Within PBEsol + Boltzmann transport with a constant mean free path, Ta3Ni2Si (Fd-3m, no. 227) (r2SCAN structure) (remark: not checked against measurements) is found to have a transverse orbital magnetoresistance Δρ/ρ at Bλ = 100 T nm (averaged over three axes) of 7.0 %, a transverse orbital magnetoresistance Δρ/ρ at Bλ = 1000 T nm (averaged over three axes) of 120 %, an orbital Δρ/ρ (B ∥ I, three-axis average, Bℓ = 100 T nm) of 3.6 % and an orbital Δρ/ρ (B ∥ I, three-axis average, Bℓ = 1000 T nm) of 36 %.
Within ωB97M-V/SMD//B3LYP-D4 with 12 explicit outer waters, the solution-phase equilibrium [Au(NH3)(H2O)]⁺ ⇄ [Au(NH3)(OH)] + H⁺ (solvent: water) (remark: this method missed its lab check; the method's mean absolute error on like measurements is 1.6 log units; a structure keeps a stray imaginary mode) is found to have an acid dissociation exponent at 25 °C of 2.5 and a standard molar Gibbs energy of reaction at 25 °C of 14.2 kJ/mol.
Within detailed balance with unit sticking on optB88-vdW//rev-vdW-DF2, RuCp2 adsorbed on Ru(10-15) (remark: the same calculation in rev-vdW-DF2 missed its lab check on binding energies; some starts fell apart, so it may be short-lived) is found to have a log10 k_des(200 °C) in s⁻¹ of -19.7, a log10 k_des(300 °C) in s⁻¹ of -13.4 and a log10 k_des(400 °C) in s⁻¹ of -9.0.
Rh(acac)(cod) adsorbed on Rh(111) precovered with 0.6 acac per nm² (1.57 nm² cell, acac: acetylacetonate, cod: 1,5-cyclooctadiene) was studied in r2SCAN+rVV10//rev-vdW-DF2 (remark: the same calculation in rev-vdW-DF2 missed its lab check on clean surfaces; the slab's lower magnetic state isn't used), where its surface binding energy of the adsorbate, Eb (negative if bound) equals -3.34 eV and its ΔE_ads relative to the clean surface (positive = weaker adsorption) equals 0.03 eV.
an adlayer of cod on Al-terminated θ-CuAl2(001) (1.83 nm² cell, cod: 1,5-cyclooctadiene) was studied in rev-vdW-DF2 (remark: not checked against measurements; the surface itself rearranges; a forced packing, past saturation), where its mean adsorption energy per adsorbate at 3.8 per nm² (negative values mean binding) equals -0.67 eV.
the reaction Mo(N(CH3)2)* → Mo(CH3NCH2)* + H* on Si-terminated hexagonal MoSi2(10-11) was studied in harmonic transition-state theory on r2SCAN+rVV10//rev-vdW-DF2 (remark: the same calculation in rev-vdW-DF2 missed its lab check on barriers; the surface itself rearranges; the barrier may be too low, as DFT didn't follow the whole path), where its log10(kf/s⁻¹) at 200 °C equals 5.5, its log10(kf/s⁻¹) at 300 °C equals 6.7, its log10(kf/s⁻¹) at 400 °C equals 7.6 and its lg(k_rev/s⁻¹) at 300 °C, site-normalised, unit coverages equals 7.0.
Within r2SCAN, the (102) twin boundary in monoclinic HfO2 (remark: not checked against measurements) is found to have a separation work with plain, relaxed crystal surfaces as the final state of 2.18 J m⁻² and an ideal work of cleavage of the bulk crystal on the GB planes of 3.19 J m⁻².
Within ωB97M-V//ωB97X-D3(BJ), the gas-phase dissociation MoCl4(PMe3)⁻ → MoCl3(PMe3) + Cl⁻ (remark: not checked against measurements; a ground state's spin is unsure) is found to have a dissociation energy D_0 of 2.53 eV.
An O atom (bonded to 2 In, 1 Ga and 1 Zn at 1.96 to 2.18 Å) in InGaZnO4 in the amorphous state (defect-free, quenched sample 7) was studied in HSE06 on r2SCAN geometries (remark: such values missed their lab check; a learned potential made the glass), where its oxygen-17 quadrupolar coupling C_Q equals -2.43 MHz.
Ti in an interstitial position in 4H-silicon carbide (4H polytype, charge +1, spin 3/2, about C3v symmetry, nucleus: Si with 4 C at 1.88 to 1.89 Å, 3.68 Å from the atom with the most spin, mean of 3 alike) was studied in HSE06, where its Voronoi atomic spin population ρ equals 0.015 electrons, its PAW-sphere s spin population of the atom equals 0.001 electrons, its atomic p spin population ρp (PAW sphere) equals 0.003 electrons and its atomic d spin population ρd (PAW sphere) equals 0.002 electrons.
Within r2SCAN-D4//ωB97X-D3(BJ), the gas-phase dissociation SiMe2(OMe) → SiMe(OMe) + CH3 (remark: not checked against measurements) is found to have a bond dissociation energy (BDE) at 0 K of 2.29 eV.
Within ωB97X-D3(BJ), the reactant complex of the gas-phase reaction Ru(dmbd)(CO)2 + C6H5OH → RuH(OC6H5)(dmbd)(CO)2 (singlet; second reactant: a molecular model of a phenolic hydroxyl; surface modeled: an oxidised carbon mask, or a resist; dmbd: 2,3-dimethylbutadiene) is found to have a relative entropy at 298 K and 1 bar (vs. separated reactants) of -195.7 J/(mol K), a length of the shorter additional bond between the reactants (Ru-C) of 2.44 Å, a Mayer bond order of the shorter additional Ru-C bond between the two reactants of 0.31, a r(Ru-C) for the longer additional inter-reactant bond of 2.56 Å, a Ru–C Mayer bond order (longer extra bond linking the reactants) of 0.24 and a total Hirshfeld charge of the reactant 1 fragment of -0.07 e.
Within ωB97M-V//ωB97X-D3(BJ), the gas-phase dissociation GeMe2(CF3) → GeMe(CF3) + CH3 (remark: not checked against measurements) is found to have a bond dissociation energy (BDE) at 0 K of 2.00 eV.
the third transition state in the aqueous cleavage of the Si-O bond of Si(OH)F2-OSiH3 (a cluster model of SiO2) by water (helped by NH4⁺) (3 further explicit waters, etchant at 1 mol/L, associative path; at this point: H transfer) was studied in B3LYP-D4/C-PCM, where its Si-O bond distance (bond to the leaving group) equals 1.872 Å and its imaginary frequency magnitude equals 395 cm^-1.
aqueous [WO2F(OH)2(H2O)]⁻ (octahedral, singlet) was studied in B3LYP-D4/C-PCM with 12 explicit outer waters, where its mean length of the W–F bonds equals 2.057 Å, its average W–O(oxo) bond length equals 1.764 Å, its W–O(H) bond length (avg.) equals 1.929 Å, its average tungsten–water bond length equals 2.400 Å, its number of solute–outer water hydrogen bonds with the solute as donor equals 4 and its number of hydrogen bonds accepted from outer-sphere water molecules equals 6.
Within scalar-relativistic MP2, a free pair of neutral helium and rhenium atoms (lowest electronic state found, relative to the separate atoms) (remark: not checked against measurements) is found to have an interaction energy at a separation of 0.4 Å of 480.6 eV, an interaction energy at a separation of 0.45 Å of 346.4 eV and an interaction energy at a separation of 0.5 Å of 253.6 eV.